{"formula": "gaseous CuCp(NCMe)", "case": "name: (acetonitrile)(cyclopentadienyl)copper", "xc": "binary-encounter-Bethe (BEB) theory on G0W0 levels//ωB97X-D3(BJ)", "remark": "not checked against measurements", "total electron-impact ionization cross section at 50 eV [Å²]": 21.9, "total electron-impact ionization cross section at 70 eV [Å²]": 23.5, "total electron-impact ionization cross section at 100 eV [Å²]": 23.4, "total electron-impact ionization cross section at 200 eV [Å²]": 19.5, "total electron-impact ionization cross section at 500 eV [Å²]": 12.2, "total electron-impact ionization cross section at 1000 eV [Å²]": 7.65}
{"formula": "gaseous Ir(PF3)3", "case": "name: tris(trifluorophosphine)iridium", "xc": "binary-encounter-Bethe (BEB) theory on G0W0 levels//ωB97X-D3(BJ)", "remark": "not checked against measurements", "total electron-impact ionization cross section at 50 eV [Å²]": 20.6, "total electron-impact ionization cross section at 70 eV [Å²]": 23.3, "total electron-impact ionization cross section at 100 eV [Å²]": 24.2, "total electron-impact ionization cross section at 200 eV [Å²]": 21.3, "total electron-impact ionization cross section at 500 eV [Å²]": 13.7, "total electron-impact ionization cross section at 1000 eV [Å²]": 8.62}
{"formula": "gaseous YMe2", "case": "name: dimethylyttrium", "xc": "binary-encounter-Bethe (BEB) theory on G0W0 levels//ωB97X-D3(BJ)", "remark": "not checked against measurements", "total electron-impact ionization cross section at 50 eV [Å²]": 13.2, "total electron-impact ionization cross section at 70 eV [Å²]": 13.3, "total electron-impact ionization cross section at 100 eV [Å²]": 12.4, "total electron-impact ionization cross section at 200 eV [Å²]": 9.36, "total electron-impact ionization cross section at 500 eV [Å²]": 5.30, "total electron-impact ionization cross section at 1000 eV [Å²]": 3.17}
{"formula": "gaseous Al(C5Me5)", "case": "name: (pentamethylcyclopentadienyl)aluminium", "xc": "binary-encounter-Bethe (BEB) theory on G0W0 levels//ωB97X-D3(BJ)", "remark": "not checked against measurements", "total electron-impact ionization cross section at 50 eV [Å²]": 29.6, "total electron-impact ionization cross section at 70 eV [Å²]": 30.5, "total electron-impact ionization cross section at 100 eV [Å²]": 29.1, "total electron-impact ionization cross section at 200 eV [Å²]": 22.4, "total electron-impact ionization cross section at 500 eV [Å²]": 12.8, "total electron-impact ionization cross section at 1000 eV [Å²]": 7.72}
{"formula": "gaseous MnCp(NH2)", "case": "name: amido(cyclopentadienyl)manganese", "xc": "binary-encounter-Bethe (BEB) theory on G0W0 levels//ωB97X-D3(BJ)", "remark": "not checked against measurements", "total electron-impact ionization cross section at 50 eV [Å²]": 17.8, "total electron-impact ionization cross section at 70 eV [Å²]": 18.8, "total electron-impact ionization cross section at 100 eV [Å²]": 18.5, "total electron-impact ionization cross section at 200 eV [Å²]": 15.0, "total electron-impact ionization cross section at 500 eV [Å²]": 9.05, "total electron-impact ionization cross section at 1000 eV [Å²]": 5.56}
{"formula": "gaseous Mg(NH2)", "case": "name: amidomagnesium", "xc": "binary-encounter-Bethe (BEB) theory on G0W0 levels//ωB97X-D3(BJ)", "remark": "not checked against measurements", "total electron-impact ionization cross section at 50 eV [Å²]": 6.71, "total electron-impact ionization cross section at 70 eV [Å²]": 6.59, "total electron-impact ionization cross section at 100 eV [Å²]": 6.07, "total electron-impact ionization cross section at 200 eV [Å²]": 4.49, "total electron-impact ionization cross section at 500 eV [Å²]": 2.51, "total electron-impact ionization cross section at 1000 eV [Å²]": 1.49}
{"formula": "gaseous Zr(NMe2)", "case": "name: (dimethylamido)zirconium", "xc": "binary-encounter-Bethe (BEB) theory on G0W0 levels//ωB97X-D3(BJ)", "remark": "not checked against measurements; a ground state's spin is unsure", "total electron-impact ionization cross section at 50 eV [Å²]": 15.9, "total electron-impact ionization cross section at 70 eV [Å²]": 15.9, "total electron-impact ionization cross section at 100 eV [Å²]": 14.9, "total electron-impact ionization cross section at 200 eV [Å²]": 11.3, "total electron-impact ionization cross section at 500 eV [Å²]": 6.44, "total electron-impact ionization cross section at 1000 eV [Å²]": 3.87}
{"formula": "gaseous ZrOBr", "case": "name: bromooxozirconium", "xc": "binary-encounter-Bethe (BEB) theory on G0W0 levels//ωB97X-D3(BJ)", "remark": "not checked against measurements", "total electron-impact ionization cross section at 50 eV [Å²]": 11.2, "total electron-impact ionization cross section at 70 eV [Å²]": 11.4, "total electron-impact ionization cross section at 100 eV [Å²]": 10.9, "total electron-impact ionization cross section at 200 eV [Å²]": 8.47, "total electron-impact ionization cross section at 500 eV [Å²]": 4.91, "total electron-impact ionization cross section at 1000 eV [Å²]": 2.96}
{"formula": "gaseous Al(iBu)", "case": "name: isobutylaluminium", "xc": "binary-encounter-Bethe (BEB) theory on G0W0 levels//ωB97X-D3(BJ)", "remark": "not checked against measurements", "total electron-impact ionization cross section at 50 eV [Å²]": 15.6, "total electron-impact ionization cross section at 70 eV [Å²]": 15.9, "total electron-impact ionization cross section at 100 eV [Å²]": 15.0, "total electron-impact ionization cross section at 200 eV [Å²]": 11.4, "total electron-impact ionization cross section at 500 eV [Å²]": 6.47, "total electron-impact ionization cross section at 1000 eV [Å²]": 3.87}
{"formula": "gaseous SnMe2(tBu)", "case": "name: (tert-butyl)dimethyltin", "xc": "binary-encounter-Bethe (BEB) theory on G0W0 levels//ωB97X-D3(BJ)", "remark": "not checked against measurements", "total electron-impact ionization cross section at 50 eV [Å²]": 22.7, "total electron-impact ionization cross section at 70 eV [Å²]": 23.4, "total electron-impact ionization cross section at 100 eV [Å²]": 22.2, "total electron-impact ionization cross section at 200 eV [Å²]": 17.0, "total electron-impact ionization cross section at 500 eV [Å²]": 9.70, "total electron-impact ionization cross section at 1000 eV [Å²]": 5.81}
{"formula": "gaseous SrBr", "case": "name: strontium monobromide", "xc": "binary-encounter-Bethe (BEB) theory on G0W0 levels//ωB97X-D3(BJ)", "remark": "not checked against measurements", "total electron-impact ionization cross section at 50 eV [Å²]": 10.5, "total electron-impact ionization cross section at 70 eV [Å²]": 9.76, "total electron-impact ionization cross section at 100 eV [Å²]": 8.55, "total electron-impact ionization cross section at 200 eV [Å²]": 5.89, "total electron-impact ionization cross section at 500 eV [Å²]": 3.11, "total electron-impact ionization cross section at 1000 eV [Å²]": 1.81}
{"formula": "gaseous Ti(NH2)(NMe2)", "case": "name: amido(dimethylamido)titanium", "xc": "binary-encounter-Bethe (BEB) theory on G0W0 levels//ωB97X-D3(BJ)", "remark": "not checked against measurements; a structure keeps a stray imaginary mode", "total electron-impact ionization cross section at 50 eV [Å²]": 16.1, "total electron-impact ionization cross section at 70 eV [Å²]": 16.8, "total electron-impact ionization cross section at 100 eV [Å²]": 16.3, "total electron-impact ionization cross section at 200 eV [Å²]": 13.0, "total electron-impact ionization cross section at 500 eV [Å²]": 7.66, "total electron-impact ionization cross section at 1000 eV [Å²]": 4.65}
{"formula": "gaseous Mo(CO)3(PH3)", "case": "name: tricarbonyl(phosphine)molybdenum", "xc": "binary-encounter-Bethe (BEB) theory on G0W0 levels//ωB97X-D3(BJ)", "remark": "not checked against measurements", "total electron-impact ionization cross section at 50 eV [Å²]": 20.0, "total electron-impact ionization cross section at 70 eV [Å²]": 21.2, "total electron-impact ionization cross section at 100 eV [Å²]": 20.7, "total electron-impact ionization cross section at 200 eV [Å²]": 16.7, "total electron-impact ionization cross section at 500 eV [Å²]": 9.97, "total electron-impact ionization cross section at 1000 eV [Å²]": 6.08}
{"formula": "gaseous Y(SH)2", "case": "name: bis(sulfanyl)yttrium", "xc": "binary-encounter-Bethe (BEB) theory on G0W0 levels//ωB97X-D3(BJ)", "remark": "not checked against measurements", "total electron-impact ionization cross section at 50 eV [Å²]": 14.6, "total electron-impact ionization cross section at 70 eV [Å²]": 14.5, "total electron-impact ionization cross section at 100 eV [Å²]": 13.3, "total electron-impact ionization cross section at 200 eV [Å²]": 9.78, "total electron-impact ionization cross section at 500 eV [Å²]": 5.43, "total electron-impact ionization cross section at 1000 eV [Å²]": 3.22}
{"formula": "gaseous WF(OH)", "case": "name: fluoro(hydroxo)tungsten", "xc": "binary-encounter-Bethe (BEB) theory on G0W0 levels//ωB97X-D3(BJ)", "remark": "not checked against measurements; a ground state's spin is unsure", "total electron-impact ionization cross section at 50 eV [Å²]": 8.71, "total electron-impact ionization cross section at 70 eV [Å²]": 9.16, "total electron-impact ionization cross section at 100 eV [Å²]": 9.00, "total electron-impact ionization cross section at 200 eV [Å²]": 7.37, "total electron-impact ionization cross section at 500 eV [Å²]": 4.49, "total electron-impact ionization cross section at 1000 eV [Å²]": 2.77}
{"formula": "gaseous WMe4", "case": "name: tetramethyltungsten", "xc": "binary-encounter-Bethe (BEB) theory on G0W0 levels//ωB97X-D3(BJ)", "remark": "not checked against measurements", "total electron-impact ionization cross section at 50 eV [Å²]": 20.1, "total electron-impact ionization cross section at 70 eV [Å²]": 20.7, "total electron-impact ionization cross section at 100 eV [Å²]": 19.7, "total electron-impact ionization cross section at 200 eV [Å²]": 15.2, "total electron-impact ionization cross section at 500 eV [Å²]": 8.75, "total electron-impact ionization cross section at 1000 eV [Å²]": 5.26}
{"formula": "gaseous Al(OH)(Me-amd)2", "case": "name: bis(N,N'-dimethylacetamidinato)(hydroxo)aluminium", "xc": "binary-encounter-Bethe (BEB) theory on G0W0 levels//ωB97X-D3(BJ)", "remark": "not checked against measurements", "total electron-impact ionization cross section at 50 eV [Å²]": 34.9, "total electron-impact ionization cross section at 70 eV [Å²]": 37.0, "total electron-impact ionization cross section at 100 eV [Å²]": 36.1, "total electron-impact ionization cross section at 200 eV [Å²]": 28.7, "total electron-impact ionization cross section at 500 eV [Å²]": 16.9, "total electron-impact ionization cross section at 1000 eV [Å²]": 10.2}
{"formula": "gaseous Ta(NtBu)(NEt2)", "case": "name: (tert-butylimido)(diethylamido)tantalum", "xc": "binary-encounter-Bethe (BEB) theory on G0W0 levels//ωB97X-D3(BJ)", "remark": "not checked against measurements", "total electron-impact ionization cross section at 50 eV [Å²]": 34.0, "total electron-impact ionization cross section at 70 eV [Å²]": 35.3, "total electron-impact ionization cross section at 100 eV [Å²]": 33.8, "total electron-impact ionization cross section at 200 eV [Å²]": 26.4, "total electron-impact ionization cross section at 500 eV [Å²]": 15.3, "total electron-impact ionization cross section at 1000 eV [Å²]": 9.21}
{"formula": "gaseous Cu(CO)3", "case": "name: tricarbonylcopper", "xc": "binary-encounter-Bethe (BEB) theory on G0W0 levels//ωB97X-D3(BJ)", "remark": "not checked against measurements", "total electron-impact ionization cross section at 50 eV [Å²]": 11.1, "total electron-impact ionization cross section at 70 eV [Å²]": 12.4, "total electron-impact ionization cross section at 100 eV [Å²]": 12.8, "total electron-impact ionization cross section at 200 eV [Å²]": 11.4, "total electron-impact ionization cross section at 500 eV [Å²]": 7.53, "total electron-impact ionization cross section at 1000 eV [Å²]": 4.84}
{"formula": "gaseous B(NMe2)2", "case": "name: bis(dimethylamido)boron", "xc": "binary-encounter-Bethe (BEB) theory on G0W0 levels//ωB97X-D3(BJ)", "remark": "not checked against measurements", "total electron-impact ionization cross section at 50 eV [Å²]": 18.3, "total electron-impact ionization cross section at 70 eV [Å²]": 19.3, "total electron-impact ionization cross section at 100 eV [Å²]": 18.7, "total electron-impact ionization cross section at 200 eV [Å²]": 14.7, "total electron-impact ionization cross section at 500 eV [Å²]": 8.60, "total electron-impact ionization cross section at 1000 eV [Å²]": 5.20}
{"formula": "gaseous La(NH2)(NMe2)2", "case": "name: amidobis(dimethylamido)lanthanum", "xc": "binary-encounter-Bethe (BEB) theory on Hartree-Fock orbitals with an ωB97M-V threshold", "remark": "not checked against measurements", "total electron-impact ionization cross section at 50 eV [Å²]": 22.9, "total electron-impact ionization cross section at 70 eV [Å²]": 24.2, "total electron-impact ionization cross section at 100 eV [Å²]": 23.6, "total electron-impact ionization cross section at 200 eV [Å²]": 18.7, "total electron-impact ionization cross section at 500 eV [Å²]": 10.9, "total electron-impact ionization cross section at 1000 eV [Å²]": 6.61}
{"formula": "gaseous MnCp(CO)2(CNMe)", "case": "name: dicarbonyl(cyclopentadienyl)(methyl isocyanide)manganese", "xc": "binary-encounter-Bethe (BEB) theory on Hartree-Fock orbitals with an ωB97M-V threshold", "remark": "not checked against measurements; its ionization threshold is unsure", "total electron-impact ionization cross section at 50 eV [Å²]": 22.7, "total electron-impact ionization cross section at 70 eV [Å²]": 24.9, "total electron-impact ionization cross section at 100 eV [Å²]": 25.1, "total electron-impact ionization cross section at 200 eV [Å²]": 21.0, "total electron-impact ionization cross section at 500 eV [Å²]": 12.9, "total electron-impact ionization cross section at 1000 eV [Å²]": 7.99}
{"formula": "gaseous MoMe3", "case": "name: trimethylmolybdenum", "xc": "binary-encounter-Bethe (BEB) theory on G0W0 levels//ωB97X-D3(BJ)", "remark": "not checked against measurements", "total electron-impact ionization cross section at 50 eV [Å²]": 16.7, "total electron-impact ionization cross section at 70 eV [Å²]": 17.2, "total electron-impact ionization cross section at 100 eV [Å²]": 16.4, "total electron-impact ionization cross section at 200 eV [Å²]": 12.7, "total electron-impact ionization cross section at 500 eV [Å²]": 7.33, "total electron-impact ionization cross section at 1000 eV [Å²]": 4.41}
{"formula": "gaseous Cu(thd)", "case": "name: (2,2,6,6-tetramethyl-3,5-heptanedionato)copper", "xc": "binary-encounter-Bethe (BEB) theory on G0W0 levels//ωB97X-D3(BJ)", "remark": "not checked against measurements", "total electron-impact ionization cross section at 50 eV [Å²]": 34.2, "total electron-impact ionization cross section at 70 eV [Å²]": 36.8, "total electron-impact ionization cross section at 100 eV [Å²]": 36.5, "total electron-impact ionization cross section at 200 eV [Å²]": 30.2, "total electron-impact ionization cross section at 500 eV [Å²]": 18.5, "total electron-impact ionization cross section at 1000 eV [Å²]": 11.5}